formula	symmetry	system	theory	remark	result
Sn2MgIn	Fm-3m	lattice fixed to that of Sn2AuIn	GGA-PBEsol	doubtful	density of states within about 0.2 eV of the Fermi level 0.483 states/eV per atom; mean Fermi velocity 9.029 10⁵ m/s
ZrTa3AlC5	R3m	-	GGA-PBEsol	-	density of states within about 0.2 eV of the Fermi level 0.221 states/eV per atom
ZrTiN2	P4/mmm	-	MS2	-	density of states within about 0.2 eV of the Fermi level 0.405 states/eV per atom; mean Fermi velocity 7.498 10⁵ m/s
NaS	F-43m	-	revPBE	-	density of states within about 0.2 eV of the Fermi level 3.063 states/eV per atom; mean Fermi velocity 1.133 10⁵ m/s
Ba2TiTaO6	P4/mmm	+2.4% (100) biaxial strain, out-of-plane dimension fixed	GGA-PBEsol	-	density of states within about 0.2 eV of the Fermi level 0.242 states/eV per atom; energy relative to the unstrained cell 18.25 meV/atom; mean in-plane stress, positive in tension 8.914 GPa
GdPtSn2	P4/mmm	-	GGA-PBEsol	-	density of states within about 0.2 eV of the Fermi level 0.609 states/eV per atom; spin polarisation near the Fermi level -17.68 %; largest spin moment on one atom 6.773 μB
WMoAs2I2	P-6m2	-	DFT-LDA	-	density of states within about 0.2 eV of the Fermi level 0.961 states/eV per atom
NaVOSe	Pmm2	-	GGA-PBEsol	-	density of states within about 0.2 eV of the Fermi level 0.368 states/eV per atom; mean Fermi velocity 2.640 10⁵ m/s; spin polarisation near the Fermi level 99.89 %; largest spin moment on one atom 1.822 μB
Sn2BiTaO6	P4/mmm	-	r²SCAN	-	density of states within about 0.2 eV of the Fermi level 0.210 states/eV per atom
SrCaW2Se6	P4/mmm	-	GGA-PBE	doubtful	density of states within about 0.2 eV of the Fermi level 0.387 states/eV per atom
IrNiSi2	Pmm2	-1% biaxial strain parallel to (001)	GGA-PBE	-	density of states within about 0.2 eV of the Fermi level 0.281 states/eV per atom; mean Fermi velocity 5.454 10⁵ m/s
VSn2	P6422	-	PW91	-	density of states within about 0.2 eV of the Fermi level 0.715 states/eV per atom; spin polarisation near the Fermi level 29.15 %; largest spin moment on one atom 0.528 μB
Ti4ZrN5	R-3m	at 6 gigapascals	GGA-PBEsol	-	density of states within about 0.2 eV of the Fermi level 0.395 states/eV per atom
Ti3CN2	Immm	-	LAK	-	density of states within about 0.2 eV of the Fermi level 0.350 states/eV per atom
Ru2CTe	Pmn21	+1.6% biaxial strain parallel to (001)	LAK	-	density of states within about 0.2 eV of the Fermi level 0.482 states/eV per atom
Au2Bi	P63/mmc	at 1 gigapascals	GGA-PBEsol	-	density of states within about 0.2 eV of the Fermi level 0.359 states/eV per atom